Computed values

When a substitutional C impurity at the Al site in corundum (aluminium oxide) (charge 0, spin 1/2, about C3 symmetry, nucleus: O with 4 Al at 1.85 to 2.00 Å, 3.86 Å from the atom with the most spin, mean of 3 alike) is calculated with HSE06 hybrid DFT, the p contribution to the site's PAW-sphere spin magnetisation is 0.003 electrons.
We ran HSE06 hybrid DFT on a substitutional Y impurity at the Si site in α-quartz silicon dioxide (P3₂21) (charge 0, spin 1/2, about C1 symmetry, nucleus: O with 1 Si at 1.58 Å and 1 Y at 2.07 Å, 2.83 Å from the atom with the most spin) and found that its p contribution to the site's PAW-sphere spin magnetisation is 0.023 electrons.
We ran HSE06 hybrid DFT on interstitial Co in monoclinic HfO2 (P21/c) (charge 0, spin 1/2, about C1 symmetry, nucleus: O with 4 Hf at 2.10 to 2.29 Å, 2.89 Å from the atom with the most spin) and found that its p contribution to the site's PAW-sphere spin magnetisation is -0.023 electrons.
When N at an interstitial site in monoclinic zirconium oxide (P2₁/c) (charge +2, spin 1/2, about C1 symmetry, nucleus: O with 4 Zr at 2.10 to 2.27 Å, 2.46 Å from the atom with the most spin) is calculated with HSE06 hybrid DFT, the p contribution to the site's PAW-sphere spin magnetisation is 0.015 electrons.
When a substitutional Al impurity at the Ge site in rutile germanium oxide (P4₂/mnm) (charge 0, spin 1/2, about Cs symmetry, nucleus: O with 1 Al at 1.97 Å and 2 Ge at 1.98 to 2.02 Å, with the most spin) is calculated with HSE06 hybrid DFT, the p contribution to the site's PAW-sphere spin magnetisation is 0.643 electrons.
We ran HSE06 hybrid DFT on O on N's site in β-Si3N4 (P63/m) (charge -2, spin 1/2, on the N site with 3 Si at a mean 1.74 Å, about C1 symmetry, nucleus: N with 3 Si at 1.71 to 1.82 Å, 4.45 Å from the atom with the most spin) (remark: this charge is never the stable one) and found that its p contribution to the site's PAW-sphere spin magnetisation is 0.025 electrons.
When interstitial Al in wurtzite aluminium nitride (charge 0, spin 1/2, about Cs symmetry, nucleus: N with 4 Al at 1.87 to 1.89 Å, 1.89 Å from the atom with the most spin) is calculated with HSE06 hybrid DFT, the p contribution to the site's PAW-sphere spin magnetisation is 0.024 electrons.
We ran HSE06 hybrid DFT on Fe on Ga's site next to a vacancy of N in wurtzite GaN (P63mc) (charge +2, spin 2, about Cs symmetry, nucleus: N with 3 Ga at 1.92 to 1.96 Å and 1 Fe at 1.93 Å, 1.93 Å from the atom with the most spin) and found that its p contribution to the site's PAW-sphere spin magnetisation is 0.066 electrons.
We ran HSE06 hybrid DFT on a substitutional C impurity at the N site neighboring an O vacancy defect in sinoite (disilicon dinitride oxide) (charge +2, spin 1/2, about C1 symmetry, nucleus: O with 2 Si at 1.62 Å, 2.81 Å from the atom with the most spin) and found that its p contribution to the site's PAW-sphere spin magnetisation is 0.015 electrons.
When H at an interstitial site in c-boron nitride (charge 0, spin 1/2, about C3v symmetry, nucleus: N with 4 B at 1.55 to 1.56 Å, 3.66 Å from the atom with the most spin, mean of 3 alike) is calculated with HSE06 hybrid DFT, the p contribution to the site's PAW-sphere spin magnetisation is 0.005 electrons.
We ran HSE06 hybrid DFT on a substitutional Al impurity at the Ti site neighboring an O vacancy defect in anatase titania (I4₁/amd) (charge +2, spin 1/2, about C1 symmetry, nucleus: Ti with 6 O at 1.86 to 2.05 Å, 2.05 Å from the atom with the most spin) (remark: the defect's images may have set the spin's place) and found that its p contribution to the site's PAW-sphere spin magnetisation is -0.003 electrons and its d-projected spin magnetization within the atom's PAW sphere is -0.026 electrons.
We ran HSE06 hybrid DFT on Fe on In's site in bixbyite In2O3 (Ia-3) (charge +1, spin 2, on the In site with 6 O at a mean 2.19 Å, about C2 symmetry, nucleus: O with 1 Fe at 1.87 Å and 3 In at 2.29 to 2.39 Å, 1.87 Å from the atom with the most spin, mean of 2 alike) and found that its p contribution to the site's PAW-sphere spin magnetisation is -0.029 electrons.